At the r2SCAN meta-GGA level, La8InAl2 [Immm, no. 71] shows a La–La nearest-neighbor distance of 2.96 angstrom, a shortest La–Al distance of 3.29 angstrom and a shortest La–In distance of 3.43 angstrom.
At the r²SCAN+rVV10 level, Li3TlPa2Se6 [C2/m, no. 12] shows a shortest Li–Se distance of 2.63 angstrom, a shortest Pa–Se distance of 2.72 angstrom and a shortest Tl–Se distance of 3.22 angstrom.
At the r²SCAN+rVV10 level, PbBiS2F [P4/nmm, no. 129] shows a shortest Bi–S distance of 2.49 angstrom and a shortest Pb–F distance of 2.53 angstrom.
According to r2SCAN meta-GGA, Hf2CrPd [P4/mmm] has a shortest Hf–Cr distance of 2.79 angstrom and a shortest Hf–Pd distance of 2.87 angstrom.
At the r2SCAN meta-GGA level, LaPtCu [P6_3/mmc, no. 194] shows a shortest Pt–Cu distance of 2.53 angstrom and a shortest La–Cu distance of 3.19 angstrom.
At the r2SCAN meta-GGA level, Ni3ZnB2 [C2/m, no. 12] shows a B–B nearest-neighbor distance of 1.84 angstrom, a shortest Ni–B distance of 2.00 angstrom and a shortest Zn–B distance of 2.40 angstrom.
At the r2SCAN meta-GGA level, Mg6AgGa3 [P21/m] shows a shortest Mg–Ag distance of 2.80 angstrom and a shortest Mg–Ga distance of 2.83 angstrom.
According to r²SCAN+rVV10, KTlSn2Cl6 [C2/c] has a shortest Sn–Cl distance of 2.59 angstrom, a shortest K–Cl distance of 3.14 angstrom and a shortest Tl–Cl distance of 3.21 angstrom.
According to r2SCAN meta-GGA, K2SO3 [P-3m1, no. 164] has a shortest S–O distance of 1.53 angstrom and a shortest K–O distance of 2.59 angstrom.
According to r2SCAN meta-GGA, LaScPt [P4/nmm, no. 129] has a shortest Sc–Pt distance of 2.73 angstrom and a shortest La–Pt distance of 2.84 angstrom.
According to r2SCAN meta-GGA, CaPdAuSn2 [P4/nmm, no. 129] has a shortest Pd–Sn distance of 2.59 angstrom, a shortest Au–Sn distance of 2.76 angstrom and a shortest Ca–Sn distance of 3.42 angstrom.
According to r²SCAN+rVV10, Cs2CeSm2S6 [C2/m, no. 12] has a shortest Ce–S distance of 2.73 angstrom, a shortest Sm–S distance of 2.80 angstrom and a shortest Cs–S distance of 3.51 angstrom.
According to r2SCAN meta-GGA, Ni2CuSb [I4/mmm] has a shortest Ni–Cu distance of 2.57 angstrom and a shortest Ni–Sb distance of 2.57 angstrom.
According to r2SCAN meta-GGA, Rb3Li(SeO3)2 [P-3m1, no. 164] has a shortest Se–O distance of 1.70 angstrom, a shortest Li–O distance of 2.38 angstrom and a shortest Rb–O distance of 2.89 angstrom.
At the r²SCAN+rVV10 level, Ca4BiSbS [I4mm] shows a shortest Ca–S distance of 2.57 angstrom, a shortest Ca–Sb distance of 3.12 angstrom and a shortest Ca–Bi distance of 3.13 angstrom.
At the r2SCAN meta-GGA level, Mg16TaAl12 [R3m, no. 160] shows an Al–Al nearest-neighbor distance of 2.61 angstrom, a shortest Mg–Al distance of 2.79 angstrom, a shortest Mg–Ta distance of 2.98 angstrom and a Mg–Mg nearest-neighbor distance of 2.99 angstrom.
At the r²SCAN+U level, TlNpTiCl6 [P-31c, no. 163] shows a shortest Ti–Cl distance of 2.58 angstrom, a shortest Np–Cl distance of 2.76 angstrom and a shortest Tl–Cl distance of 3.21 angstrom.
According to r2SCAN meta-GGA, Pd5Pt3 [I-4m2, no. 119] has a shortest Pd–Pt distance of 2.75 angstrom and a Pd–Pd nearest-neighbor distance of 2.76 angstrom.
At the r²SCAN+rVV10 level, Ba4PdSeBr2 [P2/m, no. 10] shows a shortest Ba–Pd distance of 3.13 angstrom, a shortest Ba–Se distance of 3.24 angstrom and a shortest Ba–Br distance of 3.39 angstrom.
According to r2SCAN meta-GGA, K5RhO4F2 [Amm2, no. 38] has a shortest Rh–O distance of 1.82 angstrom, a shortest K–O distance of 2.57 angstrom and a shortest K–F distance of 2.60 angstrom.
At the r2SCAN meta-GGA level, Ag2SnF7 [C2/c, no. 15] shows a shortest Sn–F distance of 1.99 angstrom and a shortest Ag–F distance of 2.18 angstrom.
At the r²SCAN+rVV10 level, Rb2TiI4F2 [C2/m, no. 12] shows a shortest Ti–F distance of 1.82 angstrom, a shortest Ti–I distance of 2.79 angstrom and a shortest Rb–F distance of 2.93 angstrom.
At the r2SCAN meta-GGA level, Ca2Pd7Si4 [Pmn21] shows a shortest Pd–Si distance of 2.34 angstrom and a shortest Ca–Si distance of 3.03 angstrom.
According to r²SCAN+rVV10, YInGa2Cl6 [R3, no. 146] has a shortest Y–Cl distance of 2.63 angstrom, a shortest Ga–Cl distance of 2.80 angstrom and a shortest In–Cl distance of 3.02 angstrom.
At the r2SCAN meta-GGA level, Ti3Cr2Ge3 [P6_3/mcm, no. 193] shows a Cr–Cr nearest-neighbor distance of 2.54 angstrom and a shortest Ti–Ge distance of 2.56 angstrom.
At the r²SCAN+rVV10 level, RbTbTe4 [P4/nbm, no. 125] shows a Te–Te nearest-neighbor distance of 2.80 angstrom, a shortest Tb–Te distance of 3.20 angstrom and a shortest Rb–Te distance of 3.74 angstrom.
According to r2SCAN meta-GGA, Fe2RhPt [Pmmm, no. 47] has a shortest Fe–Rh distance of 2.61 angstrom and a shortest Fe–Pt distance of 2.65 angstrom.
According to r2SCAN meta-GGA, SrNiRh [Imma, no. 74] has a Ni–Ni nearest-neighbor distance of 2.61 angstrom, a shortest Ni–Rh distance of 2.66 angstrom and a shortest Sr–Ni distance of 3.08 angstrom.
At the r2SCAN meta-GGA level, SrNbAsO6 [P312, no. 149] shows a shortest As–O distance of 1.84 angstrom, a shortest Nb–O distance of 1.99 angstrom and a shortest Sr–O distance of 2.55 angstrom.
According to r2SCAN meta-GGA, LaYNiPd [Amm2, no. 38] has a shortest Ni–Pd distance of 2.82 angstrom, a shortest La–Ni distance of 2.84 angstrom and a shortest Y–Pd distance of 2.91 angstrom.
According to r²SCAN+U, RaFeRuO6 [P312, no. 149] has a shortest Fe–O distance of 1.86 angstrom, a shortest Ru–O distance of 1.94 angstrom and a shortest Ra–O distance of 2.73 angstrom.
According to r²SCAN+U, Ba5Y8Co4O21 [I4/m, no. 87] has a shortest Co–O distance of 2.00 angstrom, a shortest Y–O distance of 2.28 angstrom and a shortest Ba–O distance of 2.67 angstrom.